Task: estimate the LDA result for Nb2W2Mo in I4/mmm (+4.5% biaxial strain in the (001) plane).
Answer: average DOS within approximately ±0.2 eV of the Fermi level 0.595 states/eV per atom, total energy per atom referenced to zero strain 92.13 meV/atom and average in-plane stress (tensile positive) 19.22 GPa

Task: estimate the PBE result for Ge2PbSn in Pmm2 (-1.6% biaxial strain in the (100) plane).
Answer: average DOS within approximately ±0.2 eV of the Fermi level 0.166 states/eV per atom

Q: What does LDA give for WNbAlC in P-3m1?
A: The average DOS within approximately ±0.2 eV of the Fermi level is 0.392 states/eV per atom.

Q: What does PBEsol give for IrRu in P4/mmm?
A: The average DOS within approximately ±0.2 eV of the Fermi level is 0.884 states/eV per atom and the Fermi velocity averaged over the Fermi surface is 6.942 10⁵ m/s.